Computed values

Q: What does LAK give for Te-site Cl (Cl_Te) in FeHf6Te2 (P31m, no. 157) (substituted fraction x = 1/6) (remark: doubtful: it includes the strain energy of another functional's geometry)?
A: The substitution energy E_sub is 1.47 eV.

Task: estimate the MACE-MPA-0 (machine-learned potential) result for N-site O (O_N) (1-fold site) in LiN3 (R-3m, no. 166) (substituted fraction x = 1/24) (remark: doubtful: the cell's symmetry or starting geometry may have kept it from a lower structure).
Answer: substitution energy E_sub -0.45 eV

Q: What does SevenNet-l3i5 (machine-learned potential) give for Nb-site vanadium in AlCoNb (I4mm, no. 107) (substituted fraction x = 1/9)?
A: The substitution energy E_sub is 0.09 eV.

Q: What does DFT (r2SCAN) give for As substituting for Si (site 1 of 3) in ZrTi2Pt3Si3 (P3m1) (1 in 12)?
A: The substitution energy E_sub is 1.03 eV.